CaBiO3 (space group C2/c) by r²SCAN -> lattice parameter a 10.48 Å, cell parameter along the b axis 5.914 Å, lattice constant c 10.02 Å
Ge<sub>2</sub>MgRu<sub>2</sub> (space group I4/mmm, #139), (100) surface, 8.4 Å slab by r²SCAN -> specific surface energy 1.78 J/m^2
Sc<sub>2</sub>Te<sub>3</sub> (space group Immm, #71), (010) surface, 17.3 Å slab by vdW-DF-cx -> theoretical band-gap energy 0.41 eV
GeSi (space group P3m1, #156), neutral Ge-on-Si antisite defect (Ge<sub>Si</sub>), 36 atoms per supercell by r²SCAN -> mean radial displacement of the defect's first coordination shell (positive outward) 0.037 Å, displacement d<sub>max</sub> of the most displaced host atom 0.040 Å
ζ-Cu<sub>10</sub>Sn<sub>3</sub> (space group P6<sub>3</sub>/m, #176), In incorporated on the Sn sublattice (In<sub>Sn</sub>), on 1 of 6 sublattice sites by HSE06 (remark: doubtful) -> near-Fermi-level density of states (DOS, window half-width ≈ 0.4 eV) 0.173 states/eV per atom
Ir3Si (space group I4/mcm) by HSE06 -> near-Fermi-level density of states (DOS, window half-width ≈ 0.4 eV) 0.377 states/eV per atom
Mo<sub>2</sub>O<sub>10</sub>RuV (space group P4, #75) by PBEsol -> near-Fermi-level density of states (DOS, window half-width ≈ 0.4 eV) 0.229 states/eV per atom, near-E<sub>F</sub> spin polarization 43.84 %, largest atomic spin magnetic moment 0.436 Bohr magnetons
Sc2ZrGaN (space group P4/mmm), neutral Sc interstitial, 40-atom cell, from the pure elements by HSE06 (remark: doubtful: it includes the strain energy of another functional's geometry) -> energy of formation 5.02 eV
CoMn<sub>3</sub>, (0001)-oriented slab, ≈8-Å-thick layer by r²SCAN -> workfunction 5.06 eV
AuO<sub>3</sub>Sc (space group Cmmm, #65), neutral Li interstitial defect (Li<sub>i</sub>), 30 atoms per supercell by LDA -> total magnetization of the cell 0.999 Bohr magnetons, largest atomic spin magnetic moment 0.419 Bohr magnetons
AlIr<sub>2</sub>Mg<sub>3</sub>Y<sub>3</sub> (space group P31m, #157), Pd incorporated on the Ir sublattice (Pd<sub>Ir</sub>), on 1 of 6 sublattice sites by HISS -> near-Fermi-level density of states (DOS, window half-width ≈ 0.4 eV) 0.495 states/eV per atom
CuO<sub>3</sub>Sr<sub>2</sub> (space group Immm, #71), Cd incorporated on the Sr sublattice (Cd<sub>Sr</sub>), on 1 of 10 sublattice sites by vdW-DF3-opt1 (remark: doubtful: it includes the strain energy of another functional's geometry) -> substitutional energy 4.36 eV